Computed values

## In11S16 (R-3m, #166)
r2SCAN results
total magnetic moment per atom: 0.00 μ_B/atom

## MnNi2Ge3 (Pnma, #62)
r2SCAN results
volume per atom: 14.0 A^3/atom

## Sc5Hf3N8 (R-3m, #166)
r2SCAN results
crystallographic density D_x: 7.92 g/cm^3
E_hull (compound itself excluded from the hull): -7 meV per atom
atomization energy per atom: 7.00 eV per atom
density of states at the Fermi level: 0.20 per eV per atom

## Lu2TiO5 (Cmcm, #63)
G0W0@r²SCAN (with r²SCAN's spin-orbit coupling added) results
calculated min. direct gap (G0W0, incl. SOC): 5.32 eV
calculated direct QP gap minus fundamental QP gap (G_0W_0, SOC included): 0.06 eV

## Sc2TiB4N (R3m, #160)
r2SCAN results
electrical resistivity of a square nanowire 8 nm wide at 300 K (r2SCAN, with any SOC correction): 31.0 μΩ·cm
Drude relaxation time at 300 K (r2SCAN, with any spin-orbit correction): 23.7 fs
r2SCAN Ziman electron-phonon resistivity at 77 K, SOC-corrected where applicable: 0.39 μΩ·cm
r²SCAN intraband plasma frequency with spin-orbit coupling correction, if any: 3.69 eV
phonon-limited TCR at 300 K: 0.545 % per K
resistivity along the most resistive direction divided by that along the least resistive (r²SCAN, any spin-orbit correction included): 1.48

## La3Ga3Cr2O12 (Ia-3d, #230)
r²SCAN+U results
volume per atom: 12.7 A^3/atom

## LiPd3H4 (Pbam, #55)
r2SCAN results
enthalpy of formation: -0.21 eV per atom

## AlSiAs (Pmn21, #31)
DD-r²SCANH with spin-orbit coupling results
DD-r²SCANH direct–fundamental gap difference E_g,dir − E_g: 0.00 eV